ScAuIn5 in P4/mmm
functional: r2SCAN+SOC
density of states within about 0.2 eV of the Fermi level: 0.397 states/eV per atom

ordered Zr0.5Ti0.5S2 in P2/m, +1.5% equibiaxial strain in (100)
functional: rev-vdW-DF2
energy relative to the unstrained cell: 4.608 meV/atom
mean in-plane stress, positive in tension: 2.337 GPa

In6PBi2Sb3 in Cm, +3% strain along [001], no Poisson relaxation
functional: rev-vdW-DF2
density of states within about 0.4 eV of the Fermi level: 0.122 states/eV per atom

C9H5N in P-1, under 2 GPa
functional: HSE06+D3(BJ)
theoretical band gap: 3.70 eV